formula; space group; system; method; remark; γ_surf [J/m²]
SrAuAg; P-6m2; (11-20) surface, 7.1 Å film; HSE; doubtful: it includes the strain energy of another functional's geometry; 0.70
tetragonal Nb8 Ta1(100) slab; I4/mmm; film 4.9 angstroms in thickness; GGA-PBEsol; -; 2.48
hexagonal Co1 Ir5(10-10) slab; P-62m; film 16.1 angstroms in thickness; GGA-PBEsol; not the ground state; 3.32
AlB2-type YB2(10-11) slab; -; film 11.4 angstroms in thickness; HSE; doubtful: it includes the strain energy of another functional's geometry; 1.89
tetragonal Pt1 Rh2 Ru1(100) slab; I-4m2; film 7.6 angstroms in thickness; GGA-PBEsol; -; 2.90
tetragonal Al4 Si1(110) slab; I4/m; film 13.2 angstroms in thickness; LDA; doubtful: it includes the strain energy of another functional's geometry; 1.14
La3Pt2NiIn3; P-62m; (10-10) surface, 19.7 Å film; HSE; doubtful: it includes the strain energy of another functional's geometry; 1.17
epsilon-Ti2N; P42/mnm; (110) surface, 3.5 Å film; r²SCAN; -; 2.57
tetragonal Fe1 Hf2 In1(110) slab; P4/mmm; film 6.4 angstroms in thickness; GGA-PBEsol; -; 1.62
rhombohedral Ir1 Ni2 Sc4(0001) slab; R-3m; film 14.4 angstroms in thickness; HSE; doubtful: it includes the strain energy of another functional's geometry; 1.00
monoclinic Co2 Ni7 Pt2(110) slab; C2/m; film 9.7 angstroms in thickness; HSE; doubtful: it includes the strain energy of another functional's geometry; 1.69
tetragonal Fr1 H2 Na1(100) slab; P4/nmm; film 13.5 angstroms in thickness; r²SCAN+SOC; -; 0.24
tetragonal Ag2 La1 Sn2(100) slab; I4/mmm; film 6.8 angstroms in thickness; r²SCAN+SOC; -; 1.06
cubic In1 Mg1 Rh1 Zr1(110) slab; F-43m; film 7.0 angstroms in thickness; PET-MAD-S 1.6 (machine-learned potential); -; 1.20
Al5P4As; Cm; (010) surface, 7.8 Å film; r²SCAN+D4; doubtful: it includes the strain energy of another functional's geometry; 1.09
full-Heusler Sr2AuBi(110) slab; -; film 8.3 angstroms in thickness; HSE12s; doubtful: it includes the strain energy of another functional's geometry; 0.52
HfTi2MoN4; P-3m1; (11-20) surface, 5.9 Å film; PET-OMAD-S (machine-learned potential); doubtful: the cells may differ in a second way, such as a distortion that only some of them made, so their differences needn't come from the stated change; 2.14
tetragonal Pd8 Pt1(001) slab; I4/mmm; film 7.8 angstroms in thickness; HSE; doubtful: it includes the strain energy of another functional's geometry; 1.53
monoclinic Mo1 N3 Y1(110) slab; P21/m; film 8.9 angstroms in thickness; mBEEF; doubtful: it includes the strain energy of another functional's geometry; 0.82
tetragonal Mg1 Ni1 Sc1(110) slab; P4/mmm; film 4.5 angstroms in thickness; GGA-PBEsol; -; 1.22
monoclinic Ni3 Se4 Te2(110) slab; C2/m; film 7.2 angstroms in thickness; r²SCAN+rVV10; doubtful: it includes the strain energy of another functional's geometry; 0.91
monoclinic Ag1 Rh1 Te4(100) slab; P2/m; film 10.2 angstroms in thickness; r²SCAN; -; 0.30
tetragonal Cr1 Si1(001) slab; P4/nmm; film 10.3 angstroms in thickness; PET-OMat-S (machine-learned potential); -; 3.45
cubic K1 Na2 Sb1(110) slab; Fm-3m; film 8.2 angstroms in thickness; HSE; doubtful: it includes the strain energy of another functional's geometry; 0.41